DFT results

Crystal	Symmetry	System	Theory	He interstitial migration energy E_m (machine learning interatomic potential) [eV]	E_m (He_i, 3D, MLIP) [eV]
MoTlLiO₄	Cm	ion: He, by: interstitial	the learned potential PET-MAD (on structures that it relaxed and DFT didn't)	0.64	0.86